First-principles data

cubic Zn4Se3S (P-43m) by HSE06 => calculated minimum direct band gap 2.673 eV
CuPt-ordered Ga2PAs by PBEsol => softest optical mode frequency at q = 0 (negative if unstable) 67.27 cm^-1
trigonal SnSi7C8 (P3m1) by MACE-MPA-0+D3(BJ) (machine-learned potential) => elastic stiffness coefficient c44 115.3 GPa, isotropic Poisson ratio (VRH) 0.227, Vickers hardness predicted by an empirical model 21.51 GPa, polycrystalline longitudinal sound velocity 10.20 km s⁻¹, speed of sound (shear waves, polycrystal) 6.059 km s⁻¹, Debye temperature ΘD from the average sound velocity 898.1 K
NbWMoS6, sheet by PBEsol => electron work function 5.89 eV
Cu2PtNiAl4 (P4/mmm) by MACE-MPA-0 (machine-learned potential) => compression modulus 152 GPa
tetragonal VAlSe4 (I-4), -1.2% (001) biaxial strain by PBEsol => calculated minimum direct band gap 0.723 eV
tetragonal TiSnPb2O6 (P4/mmm), 4 GPa by PBE => calculated band gap 1.82 eV
rhombohedral Sn2Cu3Ni3 (R3m), 3 GPa by r2SCAN => lattice constant a 4.185 Å, c-axis length 20.60 Å, density ρ 9.632 g/cc, mean NN distance 2.541 Å